Simulation summary

| crystal | symmetry | case | functional | strain energy Es [meV per atom] | ⟨σ∥⟩ (tension positive) [GPa] |
|---|---|---|---|---|---|
| BaAl₂B₂O₇ | R32 | -1.5% biaxial strain in the (0001) plane | GGA-PBEsol | 3.423 | -2.254 |